r2SCAN run on YRuRh2C in Cmmm, Co at the Rh position (Co_{Rh}), 1 in every 12 substituted finished: substitution energy = 0.62 eV
HISS run on Nb3Ru4Cu (1 0 0) surface in I4/mmm, 6.6 Å thick finished: calculated band gap = 0.00 eV